{"compound": "NaPb", "space_group": "I4_1/acd, no. 142", "method": "r2SCAN", "E(VB) − E(VB−1) [eV]": 0.00}
{"compound": "FePd5Ag2", "space_group": "I4/mmm, no. 139", "method": "r2SCAN", "calculated Eg [eV]": 0.00}
{"compound": "Y3Cu4Ge2Si2", "space_group": "Immm", "method": "r2SCAN", "average QTAIM charge of Y [e]": 1.66, "average QTAIM charge of Cu [e]": -0.29, "average QTAIM charge of Ge [e]": -1.21, "average QTAIM charge of Si [e]": -0.69}
{"compound": "ordered Mg0.5Zn0.5Te", "space_group": "Cm, no. 8", "method": "r²SCAN+rVV10", "bulk/shear modulus ratio": 2.60, "compressional wave velocity [km s⁻¹]": 3.79, "shear-wave speed cs [km s⁻¹]": 1.91, "average acoustic velocity [km s⁻¹]": 2.14, "θ_Debye [K]": 204, "minimal lattice thermal conductivity (k_min) [W/m·K]": 0.43}
{"compound": "Zr3PtCu2Al3", "space_group": "P-62m, no. 189", "method": "r2SCAN", "electronic density of states at the Fermi level N(EF) [per eV per atom]": 0.43}
{"compound": "Mn2SiO5", "space_group": "Pnnm", "method": "r²SCAN+U", "average electron effective mass [m₀]": 12.00}
{"compound": "Li6FeV3(PO4)6", "space_group": "P1, no. 1", "method": "r²SCAN+U", "calculated Eg^dir [eV]": 1.18}
{"compound": "K3LuV2O8", "space_group": "P21/m", "method": "r²SCAN shifted to the HSE06 gap", "direct absorption onset at α = 1 μm⁻¹ [eV]": 5.24, "calculated absorption onset relative to the band gap [eV]": 0.07, "direct absorption onset at α = 10 μm⁻¹ [eV]": 5.31, "direct-transition absorption coefficient α(589 nm) [per μm]": 0.00, "ideal solar cell efficiency η (thickness L = 0.5 μm, direct absorption) [%]": 0.0}